Simulation summary

crystal; space group; method; net magnetic moment [μB per atom]
Np2S3; Pnma; r2SCAN meta-GGA; 1.60